Compound  Space group  Case  Method  Result  observed
tetragonal calcium tantalum germanide CaTaGe  P4/nmm  -  r2SCAN meta-GGA  formation energy per atom -0.5 eV per atom  -
monoclinic Y-Pd-Au compound YPd2Au8  C2/m  (100) slab, d_slab = 21.6 Å  r2SCAN meta-GGA  mean NN distance 2.815 Å; slab thickness d between the centres of the outermost atoms 20.47 Å; shortest interatomic distance d_min 2.644 Å  -
Mg2LaPt2  Fmmm  -  vdW-DF-C09  DOS within ~0.4 eV of EF 0.488 states/eV per atom  -
tetragonal CaMoO4 (calcium molybdenum oxide)  P4/nbm  -  r2SCAN meta-GGA  formation energy per atom -2.8 eV per atom  CaMoO4 (powellite, tetragonal, I41/a): formation enthalpy = -1546 kJ/mol (298 K)